Calculated properties

Au1 Pt2 Zn1 (space group I-4m2), ε_biax = -2% in the (001) plane | rVV10 | DOS near EF (about ±0.2 eV) 0.680 states/eV per atom | average Fermi velocity 3.909 10⁵ m/s
Cu1 H2 Zr2 (space group I4/mmm) | LDA | DOS near EF (about ±0.2 eV) 0.709 states/eV per atom
Cu1 Pt1 Rh2 (space group I4/mmm) | HSE06 (remark: doubtful: the average over energy may be far from the value at the Fermi level itself, and can even change the other way) | DOS near EF (about ±0.2 eV) 0.698 states/eV per atom
Al1 Cu1 Pt2 (space group P4/mmm) | r2SCAN | DOS near EF (about ±0.2 eV) 0.186 states/eV per atom | average Fermi velocity 6.707 10⁵ m/s | direction-averaged ωp 4.320 eV | Drude plasma frequency for light polarized in the basal plane 3.798 eV | intraband plasma frequency ωp (E ∥ c) 5.210 eV | ⟨ρλ⟩ (orientational average) 20.69 10⁻¹⁶ Ω m²
Au1 Cu1 Pd2 (space group P4/mmm) | r2SCAN | DOS near EF (about ±0.2 eV) 0.605 states/eV per atom | average Fermi velocity 4.902 10⁵ m/s
C1 N3 Ru1 Ti3 (space group R3m) | HSE06 | DOS near EF (about ±0.2 eV) 0.370 states/eV per atom
Ca1 Ir1 La1 (space group P3m1), lattice parameters set to SrLaIr values | r2SCAN | DOS near EF (about ±0.2 eV) 0.532 states/eV per atom | average Fermi velocity 3.323 10⁵ m/s | direction-averaged ωp 2.321 eV | Drude plasma frequency for light polarized in the basal plane 2.230 eV | intraband plasma frequency ωp (E ∥ c) 2.494 eV | ⟨ρλ⟩ (orientational average) 36.71 10⁻¹⁶ Ω m²
2H-NbS₂, +2% axial strain in the [11-20] direction | revTPSS | DOS near EF (about ±0.2 eV) 0.916 states/eV per atom
Au1 Cu1 Rh1 Zn1 (space group Pmmm) | HSE06 | DOS near EF (about ±0.2 eV) 0.399 states/eV per atom | average Fermi velocity 5.412 10⁵ m/s
Hf2TiSi6 (space group C222) | AM05 | DOS near EF (about ±0.2 eV) 0.387 states/eV per atom
Al1 Au1 Zr1 (space group P6₃/mmc), -3% axial strain in the [11-20] direction | LAK | DOS near EF (about ±0.2 eV) 0.481 states/eV per atom
Mg1 Ni1 (space group P4/mmm) | PBEsol | DOS near EF (about ±0.2 eV) 0.397 states/eV per atom | average Fermi velocity 5.662 10⁵ m/s
Ge5 Pb1 Si2 (space group Pmm2) | LDA | DOS near EF (about ±0.2 eV) 0.042 states/eV per atom
Zr4Zn3In (space group P4/mmm), on the lattice of Zr4Au3In | BEEF-vdW | DOS near EF (about ±0.2 eV) 0.925 states/eV per atom
ordered Nb₃Mo₀.₅W₁.₅ (space group Amm2) | r2SCAN+D3(BJ) | DOS near EF (about ±0.2 eV) 0.775 states/eV per atom
RuAu5 (space group Cmmm) | r2SCAN | DOS near EF (about ±0.2 eV) 0.585 states/eV per atom | spin polarization near the Fermi level -53.46 % | max. atomic spin moment ms 1.986 Bohr magnetons